DFT results

Task: estimate the rev-vdW-DF2//r²SCAN+rVV10 result for the etch step (*Si)2(*SiH)Si(OH) + H2O(g) + H2O(g) → (*Si)(*SiH)Si(OH)2 + *SiH + H2O(g) (H2O breaking the Si-Si back bond, with a second H2O as the proton's relay) on silicon (100)-(2×1) whose dimers each hold one OH and one hydrogen, with all OH on the same side of the row (1.18 nm² surface cell) (remark: r2SCAN+rVV10 missed its lab check on barriers; a higher saddle may lie on the way).
Answer: activation barrier (from the adsorbed state) 1.70 eV, transition-state energy (relative to the separated reactants) 0.43 eV and reverse barrier (from the adsorbed products) 1.26 eV

Task: estimate the r²SCAN+rVV10 result for the ligand transfer F* + BCl3 → Cl* + BFCl2, which hands Cl to a top Si atom (originally bonded to 3 O and 1 F) on amorphous-phase SiO$_2$, θ(F) = 4.1 nm⁻² (1.45 nm² surface cell) (remark: this method missed its lab check on barriers; one patch of a glass that a learned potential made).
Answer: activation barrier (from the adsorbed state) 1.59 eV, transition-state energy (relative to the separated reactants) 1.12 eV, reverse barrier (from the adsorbed products) 1.36 eV and overall barrier (largest rise from any state to a later one, desorption included) 1.59 eV